First-principles data

At the HSE06 on r2SCAN geometries level, 4H-SiC:Bi (P63mc, [Bi] = 1.0×10²¹ cm⁻³, 2.08% of C sites) (r2SCAN cell dimensions of the dopant-free crystal, periodic neutral dopants, h site 4-fold coordinated by Si, local point group 3m, spin-orbit effects excluded) (remark: not checked against measurements; another form is close in energy, and other methods may prefer it) shows a Fermi energy measured from the bottom of the conduction band in the dopant-free host with as many added electrons and a uniform neutralizing background of 0.334 eV.

According to HSE06 on r2SCAN geometries, R3m-phase InGaZnO4 doped on the Zn site at Sb/(Sb + Zn) = 11.1 at.% (1.4×10²¹ Sb atoms/cm³) (layered Ga/Zn ordering, periodically repeated neutral impurities, r2SCAN lattice of the pure host crystal, spin-orbit coupling not included) (remark: not checked against measurements) has a penetration of the Fermi level into the rigid conduction band of the undoped host filled with as many electrons of 1.329 eV and a rigid-band density of states at the Fermi level of the undoped host at the same electron concentration of 2e+21 per eV per cm³.

According to LAK on r2SCAN geometries, 4H-SiC (P63mc) with P on 2.08% of the Si sites (1.0×10²¹ cm⁻³) (periodic array of neutral dopants, site beside 4 C (quasi-cubic), at the undoped r2SCAN lattice, site symmetry 3m, no spin-orbit coupling) (remark: not checked against measurements; another form is close in energy, and other methods may prefer it) has a penetration of the Fermi level into the rigid conduction band of the undoped host filled with as many electrons of 0.324 eV and a rigid-band density of states at the Fermi level of the undoped host at the same electron concentration of 6.7e+21 per eV per cm³.

According to HSE06 on r2SCAN geometries, SnO2 (P42/mnm) with Sb on 6.25% of the Sn sites (1.7×10²¹ cm⁻³) (periodic array of neutral dopants, at the undoped r2SCAN lattice, no spin-orbit coupling) (remark: not checked against measurements) has an E_F − E_CBM of 1.637 eV.

According to HSE06 on r2SCAN geometries, S-doped InP (F-43m, 6.1×10²⁰ cm⁻³, 3.12% of P sites substituted) (periodic dopant array, charge state q = 0, cell fixed to the undoped r2SCAN+rVV10 lattice, no SOC) (remark: not checked against measurements; the sampled k-points may miss some valleys) has a Fermi energy measured from the bottom of the conduction band in the dopant-free host with as many added electrons and a uniform neutralizing background of 0.990 eV.

At the LAK on r2SCAN geometries level, hexagonal GaN (P63mc) with O substituting for 6.25% of the N atoms (2.7×10²¹ cm⁻³) (periodic neutral impurities, r2SCAN lattice of the undoped host, spin-orbit coupling neglected) (remark: not checked against measurements) shows a penetration of the Fermi level into the rigid conduction band of the undoped host filled with as many electrons of 1.853 eV and a rigid-band density of states at the Fermi level of the undoped host at the same electron concentration of 3.6e+21 per eV per cm³.

According to r2SCAN meta-GGA, 4H-SiC:P (P63mc, [P] = 1.3×10²¹ cm⁻³, 2.78% of Si sites) (periodically repeated neutral dopants, k site coordinated by 4 C, r2SCAN lattice constants of the pristine host, site symmetry 3m, no SOC) (remark: not checked against measurements; another form is close in energy, and other methods may prefer it; the Fermi level is uncertain) has an E_F − E_CBM of 0.364 eV.

According to HSE06 on r2SCAN geometries, diamond-cubic Ge (Fd-3m) with 3.12% of its atoms replaced by Sb (1.4×10²¹ cm⁻³) (periodic dopants in charge state q = 0, undoped lattice parameters from r2SCAN, w/o SOC, CB edge taken as E_c(L)) (remark: not checked against measurements; the sampled k-points may miss some valleys) has a Fermi energy measured from the bottom of the conduction band in the dopant-free host with as many added electrons and a uniform neutralizing background of 0.501 eV.

According to LAK on r2SCAN geometries, R3m-phase InGaZnO4 doped on the Zn site at Al/(Al + Zn) = 25 at.% (3.1×10²¹ Al atoms/cm³) (layered Ga/Zn ordering, periodically repeated neutral impurities, r2SCAN lattice of the pure host crystal, spin-orbit coupling not included) (remark: not checked against measurements) has an E_F − E_CBM of 1.926 eV.

According to TASK on r2SCAN geometries, GaN (P63mc) with Si on 6.25% of the Ga sites (2.7×10²¹ cm⁻³) (periodic array of neutral dopants, at the undoped r2SCAN lattice, no spin-orbit coupling) (remark: not checked against measurements; the Fermi level is uncertain) has an E_F − E_CBM of 1.847 eV.

According to LAK on r2SCAN geometries, diamond-cubic Si (Fd-3m) with 3.12% of its atoms replaced by Bi (1.5×10²¹ cm⁻³) (periodic neutral impurities, r2SCAN lattice of the undoped host, spin-orbit coupling neglected) (remark: not checked against measurements) has a Fermi energy measured from the bottom of the conduction band in the dopant-free host with as many added electrons and a uniform neutralizing background of 0.341 eV.

At the LAK on r2SCAN geometries level, GaAs (space group F-43m) doped with Si to 1.4×10²¹ cm⁻³ (6.25% substitution of Ga) (periodic neutral impurities, r2SCAN lattice of the undoped host, spin-orbit coupling neglected) (remark: not checked against measurements; the sampled k-points may miss some valleys) shows a Fermi energy measured from the bottom of the conduction band in the dopant-free host with as many added electrons and a uniform neutralizing background of 0.697 eV.

At the LAK on r2SCAN geometries level, InGaZnO4 (R3m) with Nb on 11.1% of the Ga sites (1.4×10²¹ cm⁻³) (crystal with Ga and Zn in separate layers, periodic array of neutral dopants, at the undoped r2SCAN lattice, site symmetry m, no spin-orbit coupling) (remark: not checked against measurements; another form is close in energy, and other methods may prefer it) shows an E_F − E_CBM of 1.235 eV.

At the LAK on r2SCAN geometries level, In2O3 (Ia-3) with Zr on 3.12% of the In sites (9.5×10²⁰ cm⁻³) (periodic array of neutral dopants, site beside 6 O, at the undoped r2SCAN lattice, site symmetry 2, no spin-orbit coupling) (remark: not checked against measurements; another form is close in energy, and other methods may prefer it) shows a penetration of the Fermi level into the rigid conduction band of the undoped host filled with as many electrons of 1.172 eV and a rigid-band density of states at the Fermi level of the undoped host at the same electron concentration of 1.6e+21 per eV per cm³.

According to LAK on r2SCAN geometries, Ge:Bi (Fd-3m, [Bi] = 6.8×10²⁰ cm⁻³, 1.56% of Ge sites) (periodic dopants in charge state q = 0, undoped lattice parameters from r2SCAN, w/o SOC, CB edge taken as E_c(L)) (remark: not checked against measurements) has a penetration of the Fermi level into the rigid conduction band of the undoped host filled with as many electrons of 0.374 eV and a rigid-band density of states at the Fermi level of the undoped host at the same electron concentration of 4.8e+21 per eV per cm³.

According to TASK on r2SCAN geometries, InGaZnO4 (space group R3m) with 6.25% Sn substitution on the Ga sublattice (7.7×10²⁰ cm⁻³) (layered Ga/Zn ordering, periodically repeated neutral impurities, r2SCAN lattice of the pure host crystal, spin-orbit coupling not included) (remark: not checked against measurements) has a Fermi energy measured from the bottom of the conduction band in the dopant-free host with as many added electrons and a uniform neutralizing background of 0.925 eV.